Computed values

When Fe₄ReV (F4̄3m) (+2% biaxial strain in the (001) plane) is calculated with LDA (VWN), the net spin moment is 0.5 μ_B/atom.

We ran GGA-PBEsol on MoRh₂Ta (P4/mmm) and found that its atomic volume is 15 Å³ per atom.